Computed values

Calculations on RuMg$_{7}$Y$_{3}$ [P6$_{3}$/mmc] with DFT (r2SCAN) yield an optical reflectivity R at 450 nm of 61 %, an optical reflectivity R at 550 nm of 64 %, an optical reflectivity R at 633 nm of 69 % and an optical reflectivity R at 650 nm of 70 %.